DFT results

We ran r²SCAN+rVV10 with HSE06 band edges on monolayer SnS on Td-WTe2 (remark: this method failed a lab check: a barrier's change between two contacts, against spectra) and found that its n-type Schottky barrier height is 1.499 eV and its p-type Schottky barrier height is 0.639 eV. We ran r²SCAN+rVV10 with HSE06 band edges on R-3 Pd20Te7(01-12) on Pnma La2TiO5(100) (remark: this method failed a lab check: a barrier's change between two metals on one substrate) and found that its n-type Schottky barrier height is 2.22 eV and its p-type Schottky barrier height is 2.87 eV. When MnGa(110)/CaMg<sub>2</sub>Sb<sub>2</sub>(0001) is calculated with r²SCAN+rVV10 with HSE06 band edges (remark: this method failed a lab check: a barrier's change between two metals on one substrate), the n-type Schottky barrier height is 0.62 eV and the p-type Schottky barrier height is 0.55 eV. When Fm-3m TiC(100) on P4/nmm PrOBr(001) is calculated with r²SCAN+rVV10 with HSE06 band edges (remark: this method failed a lab check: a barrier's change between two metals on one substrate; 4f levels left out), the n-type Schottky barrier height is 2.04 eV and the p-type Schottky barrier height is 3.33 eV.